| compound | symmetry | method | reflectance (450 nm) [%] | reflectance (550 nm) [%] | reflectance (633 nm) [%] | reflectance (650 nm) [%] |
|---|---|---|---|---|---|---|
| Ca2Ag3Al5 | P-4m2 | r2SCAN | 67 | 62 | 63 | 62 |